{"compound": "amorphous SiO2 slab bearing 4.1 OH per square nanometer of surface", "system": "band of the rock of CH3 bonded to C (mixed with the N-C stretch of CH2 bonded to C and N; C-C stretch of CH3 bonded to C; the 3rd highest in wavenumber of 4 such; one mode per cell) at the reacting site after the step O-H* + Hf(NEtMe)4 → O-Hf(NEtMe)3* + HNEtMe, cell area 1.5 nm²", "method": "rev-vdW-DF2", "remark": "not checked against measurements; one small patch, and a learned potential made the glass; the product may have lower forms", "IIR per cell (E ⊥ surface) [km/mol]": 4.4}